First-principles data

With rev-vdW-DF2, we obtain for the band of the umbrella of CH3 bonded to Si (3 modes per cell) at the reacting site before the step O-SiMe3* + ZnEt2 → O-ZnEt* + SiMe3Et (earlier: SiMe3(NMe2) binds at O-H and loses NMe2 as HNMe2) on α-cristobalite SiO2(101) with 4.9 single silanols per nm² (1.6 nm² cell) (remark: not checked against measurements) an absolute IR intensity A per cell (E-field perpendicular to the surface) of 16 km/mol.